{"formula": "La6Ru2PtCl3", "sg": "C2/m", "xc": "r2SCAN+rVV10", "λ at the reflectance dip [nm]": 470, "dip reflectivity R_dip [%]": 35}
{"formula": "Ti4Nb2Mo", "sg": "P-1", "xc": "r2SCAN", "λ at the reflectance dip [nm]": 450, "dip reflectivity R_dip [%]": 51}